Computed values

formula & symmetry & system & theory & result \\
\hline
KCaI2Br & P21/m & - & r²SCAN+rVV10 shifted to the HSE06 gap & refractive index n (λ → ∞) 1.80; high-frequency dielectric constant 3.25; refractive index at 589 nm 1.84; optical birefringence (λ → ∞) 0.026; 589 nm birefringence 0.031; Abbe value 28 \\
WOF3 & P212121 & - & r²SCAN+U shifted to the HSE06 gap & computed excess of the optical onset over the energy gap 0.86 eV; photon energy at which the direct absorption coefficient reaches 10 μm⁻¹ 2.61 eV; direct-transition absorption coefficient α(589 nm) 0.66 per μm; limiting efficiency of a 0.5-micrometre-thick solar cell based on the direct absorption spectrum 9.0 % \\
Ti5MnRu6 & Immm & 99Ru Mössbauer spectrum & r²SCAN & mean IS (vs. metallic Ru) -0.01 mm/s \\
WEuRa2O6 & Fm-3m & 151Eu Mössbauer spectroscopy & r²SCAN & Eu isomer shift δ (vs. EuF3) -7.3 mm/s \\
Li2SnF6 (lithium hexafluorostannate) & P-31m & - & r²SCAN & number of electrons in occupied 5s states per Sn atom 0.5; centroid of the occupied Sn 5s PDOS (E_VBM = 0) -5.18 eV; number of electrons in occupied 5p states per Sn atom 0.7; centroid of the occupied Sn 5p PDOS (E_VBM = 0) -2.88 eV; number of electrons in occupied 2p states per F atom 5.7; centroid of the occupied F 2p PDOS (E_VBM = 0) -1.26 eV \\
ZnMgEu & P-62m & - & r²SCAN & nearest-neighbour bond length d(Mg–Zn) 2.91 Å; nearest-neighbour bond length d(Eu–Zn) 3.15 Å \\
Ga4ZnCa5 & P4/mmm & - & r²SCAN & absorption cross section per particle volume (C_abs/V) for a small sphere immersed in water, 400 to 700 nm 27 μm²/μm³; absorption cross section per particle volume (C_abs/V) for a small sphere immersed in water, 700 to 1350 nm 5.2 μm²/μm³ \\
TlPuF4 & P4/mmm & - & r²SCAN & net spin moment 0.00 Bohr magnetons per atom \\